Computed values

Crystal  Space group  System  Method  Surface energy γ [J/m²]
Ni3Au2CuSn6  P-3m1  (10-10) surface, 10.6 Å film  DFT (r2SCAN)  0.99